Simulation summary

Formula  System  Theory  Remark  Result
(2×1)-reconstructed Ge(100) surface with each dimer atom capped by a single H  etch step (*Ge)2(*GeH)GeF + HF(g) + NH3(g) → (*Ge)(*GeH)GeF2 + *GeH + NH3(g) (HF breaking the Ge-Ge back bond, with NH3 as the proton's relay), 1.28 nm² surface cell  RPBE//r²SCAN+rVV10  r2SCAN+rVV10 missed its lab check on barriers; a higher saddle may lie on the way; the saddle covers only a later part of the step; the saddle covers only part of the step  reverse barrier (from the adsorbed products) 0.58 eV
amorphous Al2O3 with 7.2×10¹⁴ OH/cm²  WCl5 adsorbed on a full inhibitor layer of acetic acid (bound by AcOH + OH* → C2H3O2* + H2O; 5.4 per nm²), surface cell area 1.11 nm², p = 10 Pa  transition-state theory on optB88-vdW//r²SCAN+rVV10  not checked against measurements; one patch of a glass that a learned potential made; the reference layer relaxed to a lower form; the slab has a lower form; with estimated vibrations  log10 of the equilibrium fractional coverage by the intact molecule, ignoring reactions (400 °C) -4.9